At the r2SCAN level, a Ga atom (bonded to 4 O; 3.91 Å from the defect) at an O vacancy holding one H (charge -1; as H on metal; the missing O was bonded to 2 In, 1 Ga and 1 Zn; nearest metals Ga at 1.8 Å, Zn at 1.9 Å, In at 2.3 Å, In at 3.5 Å and In at 3.6 Å) in amorphous InGaZnO4 (cooled at 270 K/ps) (remark: such values missed their lab check; a learned potential made the glass; metals trap two of the electrons, and in HSE06 such forms are almost never as stable as charge +1; includes a lasting rearrangement of the glass) shows a C_Q(⁷¹Ga) of 17.9 MHz and a quadrupole asymmetry parameter η of 0.75.